DFT results

compound, symmetry, case, functional, remark, result
one additional F atom incorporated in an amorphous Ir45Ta55 matrix, -, "in one cell, at the highest saddle of the easiest endless path, with nearby atoms Ta 2.03, Ta 2.12, Ta 2.15, Ta 2.40 Å away", r2SCAN, a learned potential made the glass, "imaginary vibrational wavenumber of the fluorine atom in a frozen host matrix, lowest of three modes 50 cm⁻¹; second-highest of the three vibrational frequencies of F in the frozen host 416 cm⁻¹; highest of the three F vibrational frequencies with host atoms fixed 510 cm⁻¹"
clean NiAl(110) surface, -, "ordered monolayer of the carboxylic acid C13H26O2 (R-COOH → RCOO* + ½ H2, R = dodecyl), 4.33 molecules/nm², 1 per cell", rev-vdW-DF2, this kind of calculation missed its lab check; such changes were mostly too negative, work function shift relative to the uncoated surface -1.82 eV
V2N, P-31m, "B migration by the interstitial mechanism, in the fastest direction, within the (001) plane", RPBE + harmonic transition-state theory on rescaled r2SCAN geometries and vibrations, "not checked against measurements; the lowest interstitial has a host atom off its site, which may take a high barrier to reach; in the undisturbed crystal it would dissolve less, bind to vacancies more strongly and perhaps move faster; one saddle of the network is mostly a move of host atoms, with an assumed prefactor", log₁₀ D (D in m²/s) at 100 °C -37.5; log₁₀ D (D in m²/s) at 400 °C -23.6; log₁₀ D (D in m²/s) at 800 °C -17.2; activation energy for diffusion from the Arrhenius slope at 400 °C 2.31 eV; log₁₀ of the diffusivity prefactor in m²/s at 400 °C -6.3
a-InGaZnO4, -, "reaction Ga-O + NH3 → Ga-NH2 + H-O of one molecule with one Ga-O bond, local environment of one typical 1.84 Å bond: 4 O around the attacked Ga, 2 Ga and 1 Zn around the leaving O, whose remaining bonds make 111° and 113° with that bond", r2SCAN+rVV10, this method missed its lab check on reaction energies; a learned potential made the glass; other bonds change too; the search is unsure in glasses with a metal; the attacked bond doesn't fully break, "ΔG_r (T = 25 °C, p_i = 1 bar for every gas) 2.39 eV; ΔG_r (T = 400 °C, p_i = 1 bar for every gas) 3.05 eV; ΔG_r (T = 900 °C, p_i = 1 bar for every gas) 3.88 eV"
"amorphous mixed oxide of indium, gallium and zinc in the atomic proportions 3:2:1", -, "O atom (neighbours Ga at 1.88 Å (which has 4 O), In at 2.09 Å (6 O), In at 2.28 Å (5 O)), defect-free quenched configuration #5", HSE06 ΔSCF on r2SCAN geometries, not checked against measurements; a learned potential made the glass, O 1s core-level binding energy shift relative to the O average in the defect-free film -0.09 eV
Ru(CH2CHCHCH2)(PhEt) adsorbed on Ru(0001) precovered with 7.5 CO per nm², -, "1.59 nm² cell, PhEt: ethylbenzene", rev-vdW-DF2, "this method missed its lab check on clean surfaces; an adsorbate's ring lies on the surface, and has nearly left its metal; an adsorbed state may be short-lived", adsorbate binding energy (negative = attractive) -2.17 eV
"hydroxylated α-cristobalite SiO2(101) (single silanols, 4.9 OH/nm²)", -, "reaction O-GaMe2* + AcOH → O-GaMe(OAc)* + CH4 (co-reactant's ligand exchange; following O-H* + GaMe3 → O-GaMe2* + CH4; the grafted Ga is bonded to one O and one OH of the surface), 1.63 nm² supercell", rev-vdW-DF2//r2SCAN+rVV10, not checked against measurements; includes a rearrangement of the surface, energy of adsorption of the unreacted species (exothermic taken as negative) -0.93 eV
BPSG oxide with atomic ratios B/Si = 3/14 and P/Si = 2/14 (simulation cell Si28B6P4O75), -, "reaction P=O + HCl → P(Cl)-OH of one molecule with one P=O bond, at a representative 1.45 Å P=O bond, attack at the P of the PO₄ unit with bonds of 1.45, 1.56, 1.56 and 1.58 Å, double-bond O linked to 1 P", rev-vdW-DF2 on r2SCAN+rVV10 geometries, not checked against measurements; the glass is a bond-switching model; includes a lasting rearrangement of the glass, energy of the unreacted molecule adjacent to the bond vs. the isolated molecule and guest-free glass -0.41 eV
reaction SiH3N(CH3)2* → N(CH3)2* + SiH3* on Si-terminated tetragonal MoSi2(112) precovered with 3.6 (Cp) per nm², -, surface cell area 1.65 nm², harmonic transition-state theory on rev-vdW-DF2, "this method missed its lab check on clean surfaces' barriers; the layer rearranges into a higher form than its reference, and a lower one may exist; the search may have missed a lower arrangement of the layer; may be too fast, as any rise to the separated fragments isn't counted", "decadic logarithm of the forward rate coefficient in s⁻¹ at 200 °C -5.0; decadic logarithm of the forward rate coefficient in s⁻¹ at 300 °C -2.3; decadic logarithm of the forward rate coefficient in s⁻¹ at 400 °C -0.4; log10 of the reactive sticking coefficient at 300 °C, neglecting site blocking by the layer -15.8"
hydroxyl-covered monoclinic HfO2(-111) with OH densities of 2.3 nm⁻² (terminal) and 2.3 nm⁻² (bridging), -, "N atom (in C4H12N2Sn; bonded to 2 C and Sn) of the adsorbed product of the step O-H* + O-Sn(NMe2)3* → (O)2Sn(NMe2)2* + HNMe2 (earlier: Sn(NMe2)4 binds at O-H and loses NMe2 as HNMe2), θ = 0.76 nm⁻²", r2SCAN ΔSCF on r2SCAN+rVV10 geometries, "its lab check passed, but had no case like this; the product may have lower forms", "N 1s binding energy (referenced to the vacuum level of the adsorbate-free surface, calibrated to one measured line) 403.55 eV"
amorphous In-Ga-Zn oxide (In:Ga:Zn = 3:1:1), -, "O atom (bonded to 2 In and 1 Ga; 2.80 Å from the defect) at an O vacancy with one H 2.9 Å away (charge -1; as H on metal; the missing O was bonded to 2 In, 1 Ga and 1 Zn; the metals nearest to the vacant site are Ga at 1.4 Å, In at 2.0 Å, In at 2.2 Å, Zn at 2.4 Å and Ga at 3.2 Å)", r2SCAN, "such values missed their lab check; a learned potential made the glass; the structure isn't a minimum in HSE06; it may ionize in a larger cell; metals trap two of the electrons, and in HSE06 such forms are almost never as stable as charge +1", C_Q(¹⁷O) 5.15 MHz; EFG tensor asymmetry 0.30
amorphous In2O3, -, "In atom (neighbours O at 2.14, 2.20, 2.20, 2.34 and 2.41 Å; H at 1.79 Å; nearest metal In at 3.18 Å; 1.79 Å from the defect) at an O vacancy holding two H (charge 0; as two H on metals; the missing O was bonded to 3 In; nearest metals In at 2.2 Å, In at 2.3 Å, In at 2.4 Å, In at 3.2 Å and In at 3.2 Å)", r2SCAN ΔSCF, not checked against measurements; a learned potential made the glass, In 3d core-level binding energy shift relative to the In average in the defect-free film 0.07 eV
clean TiN(100), -, "surface N atom (bonded to 5 Ti, and to Ti of the adsorbate; level with the adsorbate-free surface's top heavy atom) beside the adsorbed product of the step Ti(OiPr)4 → Ti(OiPr)3* + OiPr*, θ = 0.86 nm⁻²", r2SCAN on r2SCAN+rVV10 geometries, not fully relaxed in its magnetic state; the product may have lower forms; the hole is probably overscreened in this small cell, "Bader atomic charge q(N) in the core-hole final state, hole charge counted -1.51 e"
clean GaAs(111)A-2×2, -, "neutral Cd atom on Ga's site, 1.66 nm² cell", rev-vdW-DF2//r2SCAN+rVV10, r2SCAN+rVV10 missed its lab check, segregation energy E(top atomic layer) − E(atomic layer 5) -0.45 eV; ΔE_seg from the 5th to the 3rd atomic layer (negative favours segregation) -0.25 eV
HZO, Pc, "W_Hf–Sr_Hf pair, alloy with ordered site occupancies, energetically preferred defect structure taken separately for each charge", r2SCAN, its two charges lie on unlike sites or axes; not checked against measurements, "charge-state transition level (2-/-) referenced to the VBM 3.22 eV; pressure coefficient of the (-1/-2) charge transition level with respect to the valence band edge 15 meV/GPa; pressure coefficient of the (-1/-2) transition level relative to the conduction band, as depth below the CBM -1 meV/GPa"
"initially bare W(110), then modified (added O: 10.6 per nm²)", -, "recoil ejection of W from the surface, kick along the outward normal to the W atom, which has 10 W-W and 3 W-O bonds to the surface and lies 1.16 Å below the highest atom, 0.85 nm² cell at 0 K", PBEsol on r2SCAN geometries, the same calculation in r2SCAN missed its lab check on differences between elements' cohesive energies; the free atom's calculated spin isn't the real one's, energy to remove a neutral W atom to infinity without relaxation 13.78 eV
Ir (fcc) sigma-7 (321)[-111] symmetric tilt grain boundary with Mg solute, -, "Ir substitutional site, 2.5 Å off the boundary plane, 1 solute/0.83 nm²", r2SCAN, this method missed its lab check, segregation energy ΔE_seg from a bulk Ir substitutional site (negative if bound) 0.10 eV
wurtzite AlN, P63mc, "Ge on Al's site next to Mg on Al's site, in its lowest form at each charge", DD-r2SCAN, the pair may not be bound; not checked against measurements, "lowest principal value of the force dipole tensor at defect charge q = -2, Fermi level at the top of the valence band (positive when it dilates the crystal) 13.9 eV; middle eigenvalue of the elastic dipole tensor, charge state -2, E_F at the valence band maximum (positive for lattice expansion) 22.9 eV; maximum eigenvalue of the elastic dipole tensor P_ij for q = -2 and E_F = E_VBM (positive = expansive) 23.5 eV"
monoclinic zirconium dioxide, P2_1/c, "baddeleyite-type, a < b < c setting, β = 99°, relaxed (pure) shear on the (011)[100] slip system", r2SCAN, on a k-mesh that may miss the band edges, theoretical energy gap E_g at a shearing strain of 14% 4.19 eV
Ga-Zn-O in the amorphous phase (Ga:Zn at. ratio 1:2), -, "Ga atom (bonded to 4 O at 1.83 to 1.88 Å), defect-free quenched configuration #3", LAK on r2SCAN geometries, such values missed their lab check; a learned potential made the glass, gallium-71 quadrupolar coupling C_Q 17.0 MHz
gallium arsenide, -, "O_As–Ga_As pair, lowest-energy structure taken separately for each charge", r2SCAN, -, "lowest principal value of the force dipole tensor at defect charge q = -1, Fermi level at the top of the valence band (positive when it dilates the crystal) -9.2 eV; middle eigenvalue of the elastic dipole tensor, charge state -1, E_F at the valence band maximum (positive for lattice expansion) -7.9 eV; maximum eigenvalue of the elastic dipole tensor P_ij for q = -1 and E_F = E_VBM (positive = expansive) 1.0 eV"
trigonal diniobium nitride, P-31m, "Ti diffusion by exchange with a vacancy, Nb-site substitutional–vacancy pair, vacancy also on the Nb site", r2SCAN, not checked against measurements, impurity–vacancy binding energy (positive if attractive) -0.01 eV
phase change Cu4(O2CCF3)4 (solid) → Cu4(O2CCF3)4 (gas), -, "molecular crystal, P21/c, Z = 4 (primitive cell), ordered model of the disordered structure", PBE0-D4//rev-vdW-DF2, the same calculation in rev-vdW-DF2 missed its lab check on differences between like compounds, "static-lattice sublimation energy 145.0 kJ mol⁻¹; enthalpy of sublimation at 298 K, estimated as the static sublimation energy minus 2RT 140.0 kJ mol⁻¹; change in D4 dispersion energy on sublimation (static, gas minus crystal) 150.2 kJ mol⁻¹"
beta-gallium(III) oxide, C2/m, "Zn_Ga–F_O pair, lowest-energy structure taken separately for each charge", DD-r2SCAN, the supercell may bias an open shell's anisotropy; not checked against measurements, "lowest principal value of the force dipole tensor at defect charge q = +1, Fermi level at the top of the valence band (positive when it dilates the crystal) 3.7 eV; middle eigenvalue of the elastic dipole tensor, charge state +1, E_F at the valence band maximum (positive for lattice expansion) 5.9 eV; maximum eigenvalue of the elastic dipole tensor P_ij for q = +1 and E_F = E_VBM (positive = expansive) 6.6 eV"
amorphous GeSe2, -, "reaction Se-Se + H2S → Se-SH + H-Se of one molecule with one Se-Se bond, at one 2.34 Å bond picked for a low transition state and for a low product, with the attacked Se bonded to 1 Se and 1 Ge, and the leaving Se to 1 Se and 1 Ge at an angle of 101° to the bond", rev-vdW-DF2 on r2SCAN+rVV10 geometries, the same calculation in r2SCAN+rVV10 missed its lab check on reaction energies; a learned potential made the glass; counted from a lower form of the glass, "energy of reaction from the separated gas molecule and glass, negative when energetically favored -0.04 eV"
IrO2, P42/mnm, "Ga migration by the vacancy mechanism, on Ir's site, paired with a vacancy of Ir", PBEsol on r2SCAN geometries, not checked against measurements; activation energies built on it missed their lab check, "3D migration barrier 4.75 eV; E_saddle,max (solute hops) − E_min (solute–vacancy pair) 3.05 eV"
surface reaction MoCl4(ads) + Al(ads) → MoCl3(ads) + AlCl(ads) on Mo(321) bearing 5.4 preadsorbed Al per nm², -, surface cell area 1.11 nm², harmonic transition-state theory on r2SCAN+rVV10//rev-vdW-DF2, "the same calculation in rev-vdW-DF2 missed its lab check on clean surfaces' barriers; it may split as it lands; only an estimate, as no saddle converged; may be too fast, as any rise to the separated fragments isn't counted", "log10 of the site-normalized forward rate constant in s⁻¹ at unit coverages, 200 °C 5.3; log10 of the site-normalized forward rate constant in s⁻¹ at unit coverages, 300 °C 6.6; log10 of the site-normalized forward rate constant in s⁻¹ at unit coverages, 400 °C 7.6"
In-Zn-O in the amorphous phase (In:Zn at. ratio 1:5), -, "O atom (bonded to 2 In and 2 Zn; 2.76 Å from the defect) at interstitial H (charge -1; as a hydroxyl; nearest metals Zn at 2.4 Å, Zn at 2.4 Å, Zn at 2.6 Å, Zn at 2.8 Å and In at 2.9 Å)", LAK on r2SCAN geometries, "such values missed their lab check; a learned potential made the glass; it may ionize in a larger cell; metals trap two of the electrons, and in HSE06 such forms are almost never as stable as charge +1", C_Q(¹⁷O) -1.32 MHz
cubic yttria, Ia-3, "H_i–V_Y pair, charge -1, spin 1/2, on the Y site with 6 O at a mean 2.28 Å, about C1 symmetry, nucleus: O with 3 Y at 2.19 to 2.21 Å and 1 H at 2.34 Å, 3.16 Å from the atom with the most spin", r2SCAN on HSE06 geometries, this charge is never the stable one; in a test radical the isotropic part was over 25% off the all-electron value, ¹⁷O Fermi contact term -7.62 MHz; ¹⁷O anisotropic hfi parameter (A∥ − a)/2 -7.47 MHz
the reaction AlH(CH3)2* → Al(CH3)2* + H* on Al-terminated Al3Ta(110) precovered with 17.9 Ta per nm², -, 1.4 nm² cell, harmonic transition-state theory on RPBE//rev-vdW-DF2, it may split as it lands, decadic logarithm of the forward rate coefficient in s⁻¹ at 200 °C 12.6; decadic logarithm of the forward rate coefficient in s⁻¹ at 300 °C 12.8; decadic logarithm of the forward rate coefficient in s⁻¹ at 400 °C 12.9
"GaN (10-10) surface, otherwise clean", -, "reaction NH3(g) + CH3* → NH2* + CH4(g) (exchange with a surface group; the molecule's H atom bonds to the surface group's C atom, and the rest of the molecule stays on the surface) at a surface Sc atom next to N, H bonded to a neighbouring N, A = 1.32 nm² per cell", ωB97M-V//r2SCAN+rVV10, not checked against measurements, activation energy from the adsorbed state 0.66 eV; transition-state energy relative to the separated reactants -1.06 eV; backward barrier from the adsorbed products 1.27 eV
Ga-Zn-O in the amorphous phase (Ga:Zn at. ratio 2:1), -, "O atom (bonded to 2 Ga and 1 Zn; 2.66 Å from the defect) at interstitial H (charge -1; as a hydroxyl; nearest metals Ga at 2.4 Å, Ga at 2.6 Å, Ga at 2.8 Å, Ga at 2.9 Å and Ga at 3.1 Å)", r2SCAN, such values missed their lab check; a learned potential made the glass; metals trap two of the electrons, C_Q(¹⁷O) 5.56 MHz; EFG tensor asymmetry 0.83